Task: estimate the GGA-PBE result for NbRuSb half-Heusler.
Answer: polycrystalline shear modulus in the Voigt-Reuss-Hill approximation 66.25 GPa, Young's modulus (Voigt–Reuss–Hill average) 175.8 GPa, elastic constant C11 259.0 GPa, elastic constant C12 124.7 GPa and elastic constant C44 65.66 GPa

Q: What does SevenNet-l3i5 (machine-learned potential) give for Sr2NbTiO6 (P4/mmm)?
A: The polycrystalline shear modulus in the Voigt-Reuss-Hill approximation is 81.06 GPa, the Young's modulus (Voigt–Reuss–Hill average) is 208.6 GPa, the elastic constant C11 is 308.7 GPa, the elastic constant C12 is 95.08 GPa, the elastic constant C13 is 91.64 GPa and the elastic constant C33 is 294.2 GPa.

Task: estimate the PET-OMAD-S (machine-learned potential) result for CaHfPt2 (Amm2).
Answer: polycrystalline shear modulus in the Voigt-Reuss-Hill approximation 37.93 GPa, Young's modulus (Voigt–Reuss–Hill average) 102.1 GPa, Hill-averaged Poisson ratio 0.346, longitudinal sound speed in the polycrystalline material 3.523 km s⁻¹, isotropic aggregate V_S 1.711 km s⁻¹ and θ_D^el 212.6 K

Q: What does PBE+U give for ZnZrF6 (zinc fluorozirconate) (Fm-3m)?
A: The polycrystalline shear modulus in the Voigt-Reuss-Hill approximation is 30.91 GPa, the Young's modulus (Voigt–Reuss–Hill average) is 83.19 GPa, the elastic constant C11 is 201.0 GPa, the elastic constant C12 is 34.10 GPa and the elastic constant C44 is 13.52 GPa.

Q: What does SevenNet-0 (machine-learned potential) give for VMnZnAl9 (P-6m2)?
A: The polycrystalline shear modulus in the Voigt-Reuss-Hill approximation is 18.26 GPa, the Young's modulus (Voigt–Reuss–Hill average) is 51.34 GPa, the elastic constant C11 is 147.4 GPa, the elastic constant C12 is 88.62 GPa, the elastic constant C13 is 67.22 GPa and the elastic constant C33 is 102.6 GPa.

Q: What does PET-OMat-S (machine-learned potential) give for Zr6BSnSi (P-62m)?
A: The polycrystalline shear modulus in the Voigt-Reuss-Hill approximation is 64.14 GPa, the Young's modulus (Voigt–Reuss–Hill average) is 162.6 GPa, the highest phonon frequency at q = 0 for the cell used in the calculation is 500.5 cm^-1 and the configurational energy (P-6 ordering taken as zero) is 7.281 meV/atom.

Task: estimate the GGA-PBE result for Hg3SSeTe (P3m1) (remark: doubtful: the k-mesh, or the interpolation on it, may be too coarse).
Answer: polycrystalline shear modulus in the Voigt-Reuss-Hill approximation 11.31 GPa, Young's modulus (Voigt–Reuss–Hill average) 31.04 GPa, elastic constant C11 57.93 GPa, elastic constant C12 34.61 GPa, Hill-averaged Poisson ratio 0.372 and longitudinal sound speed in the polycrystalline material 2.741 km s⁻¹

Q: What does PET-OMAD-S (machine-learned potential) give for L12 NbRu3 (pressure: 7.5 GPa)?
A: The polycrystalline shear modulus in the Voigt-Reuss-Hill approximation is 130.2 GPa, the Young's modulus (Voigt–Reuss–Hill average) is 342.3 GPa, the elastic constant C11 is 415.7 GPa, the elastic constant C12 is 252.8 GPa, the elastic constant C44 is 178.4 GPa and the Hill-averaged Poisson ratio is 0.314.

Q: What does SevenNet-l3i5 (machine-learned potential) give for MgCu2CoO4 (Pm)?
A: The polycrystalline shear modulus in the Voigt-Reuss-Hill approximation is 18.34 GPa, the Young's modulus (Voigt–Reuss–Hill average) is 51.46 GPa, the highest phonon frequency at q = 0 for the cell used in the calculation is 504.9 cm^-1, the Hill-averaged Poisson ratio is 0.403, the longitudinal sound speed in the polycrystalline material is 4.865 km s⁻¹ and the isotropic aggregate V_S is 1.963 km s⁻¹.

Q: What does r²SCAN give for ordered Sn0.5Ge0.5O2 (I41/a)?
A: The polycrystalline shear modulus in the Voigt-Reuss-Hill approximation is 61.34 GPa, the Young's modulus (Voigt–Reuss–Hill average) is 166.7 GPa, the elastic constant C11 is 403.9 GPa, the elastic constant C12 is 185.9 GPa and the elastic constant C13 is 126.5 GPa.

Q: What does PET-OMat-S (machine-learned potential) give for ordered MnSe0.5Te0.5 (Cm) (remark: doubtful)?
A: The polycrystalline shear modulus in the Voigt-Reuss-Hill approximation is 11.58 GPa, the Young's modulus (Voigt–Reuss–Hill average) is 31.35 GPa, the Hill-averaged Poisson ratio is 0.354, the longitudinal sound speed in the polycrystalline material is 3.358 km s⁻¹, the isotropic aggregate V_S is 1.596 km s⁻¹ and the θ_D^el is 174.2 K.

Q: What does MACE-MPA-0 (machine-learned potential) give for Ta3NbN4O4 (Cm)?
A: The polycrystalline shear modulus in the Voigt-Reuss-Hill approximation is 63.34 GPa, the Young's modulus (Voigt–Reuss–Hill average) is 171.3 GPa, the Hill-averaged Poisson ratio is 0.352, the longitudinal sound speed in the polycrystalline material is 6.085 km s⁻¹, the isotropic aggregate V_S is 2.907 km s⁻¹ and the θ_D^el is 404.3 K.

Task: estimate the GFN1-xTB (tight binding) result for InGa2P2As (Imm2).
Answer: polycrystalline shear modulus in the Voigt-Reuss-Hill approximation 31.52 GPa and Young's modulus (Voigt–Reuss–Hill average) 81.86 GPa

Task: estimate the EAM (force field) result for Fe2Co3Pt (Cmmm).
Answer: polycrystalline shear modulus in the Voigt-Reuss-Hill approximation 77.82 GPa, Young's modulus (Voigt–Reuss–Hill average) 209.4 GPa, Hill-averaged Poisson ratio 0.345, longitudinal sound speed in the polycrystalline material 5.306 km s⁻¹, isotropic aggregate V_S 2.579 km s⁻¹ and θ_D^el 382.9 K

Task: estimate the SevenNet-0 (machine-learned potential) result for InGa2AlS6 (Cm) (remark: doubtful: it relaxed to a cell whose proportions differ from the given one's by over 8%).
Answer: polycrystalline shear modulus in the Voigt-Reuss-Hill approximation 10.75 GPa, Young's modulus (Voigt–Reuss–Hill average) 26.74 GPa, Hill-averaged Poisson ratio 0.244, longitudinal sound speed in the polycrystalline material 3.100 km s⁻¹, isotropic aggregate V_S 1.804 km s⁻¹ and θ_D^el 207.1 K

Q: What does PBE+D3(BJ) give for InGaSeTe (P-6m2) (remark: doubtful)?
A: The polycrystalline shear modulus in the Voigt-Reuss-Hill approximation is 14.88 GPa, the Young's modulus (Voigt–Reuss–Hill average) is 37.83 GPa, the elastic constant C11 is 64.88 GPa, the elastic constant C12 is 19.64 GPa, the elastic constant C13 is 12.52 GPa and the elastic constant C33 is 38.95 GPa.